Calculated properties

Formula, Case, Functional, Remark, Isotropic part of the ²⁹Si hyperfine tensor [MHz], Anisotropic ²⁹Si hyperfine constant b (A∥ = a + 2b) [MHz]
diamond cubic silicon, "Re(i) center, charge -1, spin 1, about Td symmetry, nucleus: Si with 4 Si at 2.35 to 2.36 Å, 4.49 Å from the atom with the most spin, mean of 12 alike", HSE06, sensitive to the k-mesh; the isotropic part lacks core polarization, -12.1, -0.22